DFT results

MgGa$_2$GeN$_4$ (No. 82) (under biaxial strain of +3% in the (110) plane) was studied in GGA-PBEsol, where its lowest optical phonon at the zone centre (negative if imaginary) equals 193.1 cm⁻¹ and its mean electronic relative permittivity equals 5.956.